Computed values

BeGa19Nb4PO40 (P1, no. 1) / r2SCAN meta-GGA / ΔHf -2.21 eV per atom
InAlCl4 (P212121, no. 19) / r2SCAN meta-GGA / ΔHf -1.57 eV per atom
CrCoPt6 (Fm-3m, no. 225) / r2SCAN meta-GGA / ΔHf -0.23 eV per atom
Li2Al7O2N6F (I-4m2, no. 119) / r2SCAN meta-GGA / ΔHf -2.06 eV per atom
Sc17HfZr7Al15C32 (Cm) / r2SCAN meta-GGA / ΔHf -0.66 eV per atom
Ti2Mn3Co (P63/mmc, no. 194), spin-restricted / r2SCAN meta-GGA / ΔHf -0.04 eV per atom
N-Nb2O5 / r2SCAN meta-GGA / ΔHf -2.88 eV per atom; vs measured: Nb2O5 (high-temperature form, P2/m): formation enthalpy -454 kcal/mol (298 K)
Rb2FeSi3O9 (P-1, no. 2) / r2SCAN+U / ΔHf -2.56 eV per atom